DFT results

Task: estimate the r²SCAN result for Th<sub>2</sub>Au<sub>3</sub>Zn in Imm2.
Answer: interband contribution to ε<sub>2</sub> at 0.5 eV 78, interband contribution to ε<sub>2</sub> at 0.75 eV 49, interband contribution to ε<sub>2</sub> at 1 eV 37, interband contribution to ε<sub>2</sub> at 1.25 eV 31, interband contribution to ε<sub>2</sub> at 1.5 eV 27 and interband contribution to ε<sub>2</sub> at 2 eV 21

Q: What does r2SCAN+rVV10 give for BaAgAs2 in Cmcm?
A: The elastic stiffness constant C<sub>11</sub> is 85.2 GPa, the elastic stiffness constant C<sub>12</sub> is 44.5 GPa, the elastic stiffness constant C<sub>13</sub> is 45.4 GPa, the elastic stiffness constant C<sub>22</sub> is 105 GPa, the elastic stiffness constant C<sub>23</sub> is 40.0 GPa and the elastic stiffness constant C<sub>33</sub> is 101 GPa.

Q: What does r²SCAN give for Sc<sub>3</sub>S<sub>4</sub> in Cmmm?
A: The reflectance (λ = 450 nm) is 27 %, the reflectance (λ = 550 nm) is 17 %, the reflectance (λ = 633 nm) is 12 % and the reflectance (λ = 650 nm) is 11 %.

Q: What does r²SCAN give for BaCa<sub>2</sub>MgZn<sub>4</sub> in R-3m?
A: The ρλ along the worst axis is 25.1 ×10⁻¹⁶ Ω m².

Task: estimate the r²SCAN result for Ce<sub>2</sub>O<sub>2</sub>Se in P-3m1.
Answer: m*<sub>DOS</sub> (electrons) 8.8 m0, N<sub>c</sub> at 300 K 6.6e+20 cm⁻³, ΔE to next CB (same spin) 0.01 eV, hole eff. mass 36 m0, hole DOS mass m<sub>dh</sub> 29 m0 and effective density of states in the valence band at 300 K 3.9e+21 cm⁻³

Task: estimate the r²SCAN result for CdZnSeS in P3m1.
Answer: electric field gradient (EFG) V<sub>zz</sub> at cadmium nuclei -2.27 ×10²¹ V/m², asymmetry parameter of the electric field gradient at Cd 0.00, electric field gradient (EFG) V<sub>zz</sub> at zinc nuclei -0.176 ×10²¹ V/m², asymmetry parameter of the electric field gradient at Zn 0.00, magnitude of C<sub>Q</sub>(Zn) 0.518 MHz and highest ν<sub>NQR</sub>(Zn) 0.155 MHz

Task: estimate the r²SCAN result for Mo<sub>3</sub>Zn<sub>2</sub>N in P4<sub>1</sub>32.
Answer: small-sphere absorption in water over the 400–700 nm range 12 μm²/μm³ and small-sphere absorption in water over the 700–1350 nm range 4.5 μm²/μm³

Q: What does r²SCAN give for Co<sub>5</sub>Ni<sub>2</sub>Rh<sub>2</sub> in P-1?
A: The volume per atom is 11.6 Å³/atom.

Task: estimate the r²SCAN result for Ca3ZnGa2 in P4/mmm.
Answer: elastic stiffness constant C<sub>11</sub> 60.1 GPa, elastic stiffness constant C<sub>12</sub> 29.4 GPa, elastic stiffness constant C<sub>13</sub> 31.4 GPa, elastic stiffness constant C<sub>33</sub> 58.6 GPa, elastic stiffness constant C<sub>44</sub> 42.5 GPa and elastic stiffness constant C<sub>66</sub> 41.1 GPa

Task: estimate the r2SCAN+rVV10 result for K2SnI2Cl2 in C2/m.
Answer: electric field gradient (EFG) V<sub>zz</sub> at potassium nuclei 0.82 ×10²¹ V/m², asymmetry parameter of the electric field gradient at K 0.32, magnitude of C<sub>Q</sub>(K) 1.19 MHz, highest ν<sub>NQR</sub>(K) 0.606 MHz, electric field gradient (EFG) V<sub>zz</sub> at tin nuclei -3.09 ×10²¹ V/m² and asymmetry parameter of the electric field gradient at Sn 0.10

Task: estimate the r²SCAN result for SrRh2P2 in P3221.
Answer: m*<sub>DOS</sub> (electrons) 0.46 m0, N<sub>c</sub> at 300 K 7.9e+18 cm⁻³, spacing of the two lowest CBs 0.22 eV, hole eff. mass 0.83 m0, hole DOS mass m<sub>dh</sub> 3.8 m0 and effective density of states in the valence band at 300 K 1.9e+20 cm⁻³

Task: estimate the r2SCAN+rVV10 result for K<sub>2</sub>TiS<sub>3</sub> in C2/c.
Answer: 3p orbital population per K atom (occupied states) 6.0, normalized first moment of the occupied K 3p projected density of states about the VBM -13.30 eV, 3d orbital population per Ti atom (occupied states) 2.6, 3p orbital population per S atom (occupied states) 4.9 and normalized first moment of the occupied S 3p projected density of states about the VBM -1.92 eV

Q: What does r²SCAN give for SrPd<sub>4</sub>Cu<sub>2</sub>Ga in R-3m?
A: The mean net atomic charge of Sr from Bader analysis is 1.37 e, the mean net atomic charge of Pd from Bader analysis is -0.54 e, the mean net atomic charge of Cu from Bader analysis is 0.06 e and the mean net atomic charge of Ga from Bader analysis is 0.69 e.

Task: estimate the r²SCAN result for CaRhSb<sub>2</sub> in P4/nmm.
Answer: electric field gradient (EFG) V<sub>zz</sub> at calcium nuclei -0.92 ×10²¹ V/m², asymmetry parameter of the electric field gradient at Ca 0.00, magnitude of C<sub>Q</sub>(Ca) 0.908 MHz, highest ν<sub>NQR</sub>(Ca) 0.194 MHz, electric field gradient (EFG) V<sub>zz</sub> at rhodium nuclei -0.21 ×10²¹ V/m² and asymmetry parameter of the electric field gradient at Rh 0.00

Q: What does r²SCAN give for KNbV<sub>2</sub>O<sub>8</sub> in Pnma?
A: The ΔE(VB1–VB2) is 0.00 eV.

Task: estimate the r2SCAN+rVV10 result for Ba<sub>2</sub>NpSnS<sub>6</sub> in P2<sub>1</sub>/c.
Answer: effective electron mass at 15° to the c direction 1.9 m0, m<sub>n</sub>* at 15° to the bc-plane normal 6.4 m0 and electron m* (∥ b) 8.1 m0

Task: estimate the r2SCAN+rVV10 result for La6AsP4 in Cmcm.
Answer: calculated electronic band gap 0.00 eV

Task: estimate the r2SCAN+rVV10 result for CsNaHfS<sub>3</sub> in Cmcm.
Answer: mean net atomic charge of Cs from Bader analysis 0.82 e, mean net atomic charge of Na from Bader analysis 0.86 e, mean net atomic charge of Hf from Bader analysis 2.18 e and mean net atomic charge of S from Bader analysis -1.28 e

Task: estimate the r²SCAN result for MgAgGa in P-6m2.
Answer: electric field gradient (EFG) V<sub>zz</sub> at gallium nuclei 8.35 ×10²¹ V/m², asymmetry parameter of the electric field gradient at Ga 0.00, magnitude of C<sub>Q</sub>(Ga) 34.5 MHz and highest ν<sub>NQR</sub>(Ga) 17.3 MHz

Task: estimate the r²SCAN result for Hg<sub>2</sub>PuF<sub>8</sub> in C2.
Answer: Pu spin moment magnitude (with SOC) 3.36 Bohr magnetons and spin contribution to the total magnetic moment with SOC 3.85 μB per formula unit

Q: What does r²SCAN give for Ba<sub>3</sub>PtAu in C2/m?
A: The interband contribution to ε<sub>2</sub> at 0.5 eV is 38, the interband contribution to ε<sub>2</sub> at 0.75 eV is 41, the interband contribution to ε<sub>2</sub> at 1 eV is 26, the interband contribution to ε<sub>2</sub> at 1.25 eV is 17, the interband contribution to ε<sub>2</sub> at 1.5 eV is 11 and the interband contribution to ε<sub>2</sub> at 2 eV is 6.5.

Q: What does r²SCAN give for Pd6AgAu5 in P2/m?
A: The spectral width of the hyperbolic regime is 0.00 eV and the average imaginary part of the interband relative permittivity (800–2500 nm) is 25.

Q: What does r²SCAN give for CaNbIr in P4/nmm?
A: The ρλ along the worst axis is 63.2 ×10⁻¹⁶ Ω m².

Task: estimate the r²SCAN result for Y<sub>4</sub>IrGe<sub>8</sub> in Pmm2.
Answer: 4p orbital population per Ge atom (occupied states) 2.7 and band center ε_4p − E<sub>F</sub> of occupied Ge states -2.85 eV